Crystal, Symmetry, Case, Theory, Result
Ti2N, R-3m, lattice fixed to that of Mo2N, TPSS, electronic density of states near the Fermi level (within about 0.2 eV) 0.979 states/eV per atom; Fermi-surface average of v_F 2.518 10⁵ m/s
famatinite (Cu3SbS4), -, -1% uniaxial deformation along [100], DFT (PBEsol), electronic density of states near the Fermi level (within about 0.2 eV) 0.264 states/eV per atom; strain energy E_s 0.281 meV/atom; uniaxial stress (tension positive) -0.488 GPa
Li2PdIn, F-43m, -, HSE06 hybrid DFT, electronic density of states near the Fermi level (within about 0.2 eV) 0.317 states/eV per atom; Fermi-surface average of v_F 10.59 10⁵ m/s
V3Cu2, I4/mmm, at 4 GPa, r2SCAN+rVV10, electronic density of states near the Fermi level (within about 0.2 eV) 0.680 states/eV per atom
Mg2ScSn, P4/mmm, +1.2% (001) biaxial strain, HSE06 hybrid DFT, electronic density of states near the Fermi level (within about 0.2 eV) 0.299 states/eV per atom; Fermi-surface average of v_F 7.895 10⁵ m/s; strain energy E_s 3.034 meV/atom; mean in-plane stress σ_∥ (positive = tensile) 1.683 GPa
MoMgZn2, P4/mmm, on the lattice of MoAgZn2, HSE12s, electronic density of states near the Fermi level (within about 0.2 eV) 0.417 states/eV per atom; Fermi-surface average of v_F 5.662 10⁵ m/s
NbAgRu, P63/mmc, lattice fixed to that of NbCuAg, HSE06 hybrid DFT, electronic density of states near the Fermi level (within about 0.2 eV) 0.694 states/eV per atom
RuNi2Ga3, P4/mmm, -, HSE06 hybrid DFT, electronic density of states near the Fermi level (within about 0.2 eV) 0.257 states/eV per atom